baddeleyite-type hafnium oxide, Sn_Hf–V_O complex, O sublattice position coordinated by 3 Hf atoms, mean separation 2.08 Å, total spin magnetization 1 μB (charge state +1), 0 μB (charge state 0)
functional: DD-r2SCAN + one-dimensional multiphonon theory with HSE06 coupling
remark: one charge is never the lowest (negative U); the host also self-traps holes; such values missed their lab check badly, and real capture can be far faster
direct MPE hole capture cross section at 300 K (initial charge 0): 3.8e-23 cm²